Computed values

| Compound | Symmetry | Theory | Density of states within about 0.4 eV of the Fermi level [states/eV per atom] |
|---|---|---|---|
| MgZn | P63/mmc | r²SCAN | 0.290 |